DFT results

an N vacancy with added 2 H near the interface of Si3N4 on the polar faces of Al0.25Ga0.75N, 1.2 Å into the amorphous Si3N4 from interface 1, the metal face, (0001), of Al0.25Ga0.75N against Si3N4
functional: TASK
remark: one site in one model; one charge is only metastable; the same calculation in HSE06 missed its lab check
transition level above valence band of Al0.25Ga0.75N (+1/0): 3.73 eV

an Al vacancy near the interface of SiO2 on the polar faces of Al0.25Ga0.75N, 5.8 Å into the Al0.25Ga0.75N from interface 1, the metal face, (0001), of Al0.25Ga0.75N against SiO2, at a site bonded to 4 N
functional: TASK
remark: one site in one model; a metastable level in HSE06; the defect moves or rebonds away from this site; not converged with the cell's size; a broken-symmetry spin state; the same calculation in HSE06 missed its lab check
transition level above valence band of Al0.25Ga0.75N (+2/+1): 0.37 eV